1. (10-10) Cu2FeAlO4 surface (P-3m1, trigonal), d_slab = 12.2 Å: r²SCAN specific surface energy 0.86 J/m²